Simulation summary

crystal	symmetry	functional	result
HgPb5Se3Te3	No. 156	CAM-B3LYP	calculated bandgap energy 2.86 eV
TiCdK2O4	No. 82	r2SCAN+D3(BJ)-ATM	atomic volume 17.0 Å³/atom